First-principles data

With HISS, we obtain for H interstitial in 1:1:1 (In:Sn:Zn) amorphous In-Sn-Zn oxide (150-atom sample no. 4) (remark: a learned potential made the glass; the activation energy is too high, to judge by measurements on In-Ga-Zn oxides) a percolation barrier for migration, referenced to the deepest site, charge +1 of 1.38 eV.

With HISS, we obtain for O vacancy in a-InGaZnO4 (quench rate 3 K/ps) (168-atom sample no. 1) (remark: a learned potential made the glass; not checked against measurements) a percolation barrier for migration, referenced to the deepest site, charge +2 of 1.64 eV.